normal O site near the interface of an amorphous HfO2 film on amorphous In2O3, 0.0 Å into the amorphous HfO2 from interface 1, total charge +1, reaction: O-H → H on another O, sought towards the channel's middle by HISS + transition-state theory with a kT/h prefactor (remark: one path at one site in one model; not checked against measurements) => log10 of the backward rate constant in s⁻¹, including ZPE correction, at 125 °C 2.2, log10 of the backward rate constant in s⁻¹, including ZPE correction, at 400 °C 6.8
amorphous 4:1:1 indium-gallium-zinc oxide, O atom (bonded to 3 In and 1 Ga; 3.10 Å from the defect) at interstitial H (charge +1; as a hydroxyl; nearest metals In at 2.4 Å, In at 2.8 Å, In at 2.8 Å, In at 2.9 Å and Ga at 3.0 Å) by LAK on r2SCAN geometries (remark: such values missed their lab check; a learned potential made the glass; the sign means little, as η is near 1) => nuclear quadrupole coupling constant C_Q of ¹⁷O 2.34 MHz
gas-phase dissociative electron attachment e⁻ + Ta(NtBu)(NMe2)3 → Ta(NMe2)3⁻ + NtBu by PBE0-D3(BJ)//ωB97X-D3(BJ) (remark: not checked against measurements) => thermodynamic energy threshold E_thr at 0 K 6.17 eV
gas-phase dissociation SiMe(OEt)3⁺ → SiMe(OEt)2 + OEt⁺ (rearranged) by ωB97M-V//ωB97X-D3(BJ) (remark: not checked against measurements) => dissociation energy at 0 K 2.29 eV
an isolated pair of neutral Sn and Os atoms, lowest electronic state found, relative to the separate atoms by scalar-relativistic ωB97M-V (remark: not checked against measurements) => pair potential V(r) at r = 0.4 Å 8318.2 eV, pair potential V(r) at r = 0.45 Å 5762.6 eV, pair potential V(r) at r = 0.5 Å 4122.3 eV, pair potential V(r) at r = 0.6 Å 2261.0 eV, pair potential V(r) at r = 0.7 Å 1295.1 eV, pair potential V(r) at r = 0.8 Å 761.2 eV
(10-10) surface of AlN with one NH2 group on each outermost aluminum atom and one hydrogen atom on each outermost nitrogen atom, reaction N-AlMe(OiPr)* + N → N-Al(OiPr)(CH2)* + NH (hydrogen abstraction by a radical; following N-H* + AlMe2(OiPr) → N-AlMe(OiPr)* + CH4; the grafted Al is bonded to one N and one NH2 of the surface), cell area 0.93 nm² by transition-state theory on RPBE//r2SCAN+rVV10 (remark: not checked against measurements; the products lie above the transition state) => base-10 logarithm of the forward reaction rate (s⁻¹ per vacant site) for the gaseous reactant at 1 Torr and 100 °C -2.2, base-10 logarithm of the forward reaction rate (s⁻¹ per vacant site) for the gaseous reactant at 1 Torr and 200 °C -0.7, base-10 logarithm of the forward reaction rate (s⁻¹ per vacant site) for the gaseous reactant at 1 Torr and 300 °C 0.3, base-10 logarithm of the forward reaction rate (s⁻¹ per vacant site) for the gaseous reactant at 1 Torr and 400 °C 1.0
second intermediate in the aqueous cleavage of the Ta-O bond of TaO(OH)2-OTaO(OH)2 (a cluster model of Ta2O5) by acetic acid, 3 further explicit waters, etchant at 1 mol/L, a path on which the metal first binds the new group; at this point: with the bond whole and a new group other than water on the metal by ωB97M-V/SMD//B3LYP-D4 => Wiberg index of the scissile Ta–O bond to the leaving group 0.41, charge of the central Ta in Knizia's intrinsic atomic orbital scheme 1.99 e, IAO atomic charge on the departing O atom -0.81 e
Co2Zn11 [I-43m] by rev-vdW-DF2 (remark: not checked against measurements) => Gibbs energy of formation, harmonic approximation, 200 °C -0.066 eV atom⁻¹, Gibbs energy of formation, harmonic approximation, 300 °C -0.062 eV atom⁻¹, Gibbs energy of formation, harmonic approximation, 400 °C -0.058 eV atom⁻¹
amorphous Si4O5N2 network, one CO2 molecule, single-cell bottleneck in a ring containing 6 silicon, 1 nitrogen and 5 oxygen atoms, center-to-nearest-atom distance 1.97 Å in the pristine glass, closest approach 2.43 Å between C and O by PBE0-D3(BJ) on r2SCAN+rVV10 geometries (remark: not checked against measurements; a learned potential made the glass; for the intact gas, which may also react with the glass) => permeation energy barrier ΔE_perm (top of the easiest pathway through the glass, with the free gas as zero) 1.58 eV, bottleneck energy of the easiest diffusion path through the glass, relative to the most stable site 2.03 eV
Mo(C6H6)(CO)* → Mo(CO)* + C6H6* on Mo(110) precovered with 8.0 O atoms/nm², supercell area of 1.12 nm² by rev-vdW-DF2 (remark: this method missed its lab check on clean surfaces' barriers; the barrier may be too high, as the path starts above the reactants' lowest state; the layer rearranges into a higher form than its reference, and a lower one may exist; only an estimate, as no saddle converged; it binds differently on the clean surface) => transition-state energy relative to that on the clean surface, both referenced to the gas phase 2.74 eV
gaseous HfH2F⁻, singlet, anion of: fluorodihydridohafnium by ωB97X-D3(BJ) => Hirshfeld partial charge on hafnium -0.14 e, Hirshfeld charge on each H atom -0.27 e, Hirshfeld partial charge on fluorine -0.33 e
AlCpCl2 adsorbed on Al-terminated RuAl(100) by RPBE//rev-vdW-DF2 (remark: the same calculation in rev-vdW-DF2 missed its lab check on binding energies) => G_ads (harmonic), 10 Pa, 200 °C 0.13 eV, G_ads (harmonic), 10 Pa, 300 °C 0.41 eV, G_ads (harmonic), 10 Pa, 400 °C 0.69 eV